orthorhombic Cd2Zn2SeTe3 (Fmm2), ordered variant in Fmm2
functional: DFT (PBEsol)
average volume per atom: 29.4 Å3/atom

orthorhombic TaRuNiPt (Pmmm)
functional: BEEF-vdW
average volume per atom: 14.5 Å3/atom

Lu2ScNbO7 (Cmcm)
functional: MACE-MPA-0 (machine-learned potential)
average volume per atom: 12.5 Å3/atom

triclinic Ag2Al2STe3 (P1)
functional: DFT (PBEsol)
average volume per atom: 27.3 Å3/atom

tetragonal AgAuGa2Se4 (I-4)
functional: SevenNet-l3i5 (machine-learned potential)
average volume per atom: 25.8 Å3/atom

rhombohedral Zn2BiSbO6 (R-3)
functional: r2SCAN meta-GGA
average volume per atom: 13.2 Å3/atom

Nb4TiC3 (P63/mmc), at 16 GPa
functional: DFT (PBEsol)
average volume per atom: 12.2 Å3/atom

cubic Ti6NiAl (Pm-3), (001) in-plane biaxial strain of -1%
functional: DFT (PBEsol)
average volume per atom: 15.1 Å3/atom

LaInOSe2 (Aem2)
functional: MACE-MPA-0 (machine-learned potential)
average volume per atom: 23.3 Å3/atom

triclinic ZnIn3AsSe4 (P1), ordered P1 structure with 50% unlike-atom pairs
functional: DFT (PBEsol)
average volume per atom: 27.0 Å3/atom

Lu4CGa2 (I4/mmm)
functional: r2SCAN+D3(BJ)-ATM
average volume per atom: 21.6 Å3/atom

hexagonal MgZrTe2 (P6_3/mmc)
functional: DFT (PBEsol)
average volume per atom: 24.5 Å3/atom

monoclinic Hf2Co3Ni4 (C2/m)
functional: SevenNet-l3i5 (machine-learned potential)
average volume per atom: 12.8 Å3/atom

orthorhombic Sr2HgAsSb (Cmc2_1)
functional: DFT (PBEsol)
average volume per atom: 30.2 Å3/atom

tetragonal FeRh2Al3 (P4/mmm)
functional: HSE06 hybrid DFT
average volume per atom: 12.5 Å3/atom

monoclinic Hf5Ti3Mo6 (Pm)
functional: r2SCAN meta-GGA
average volume per atom: 17.8 Å3/atom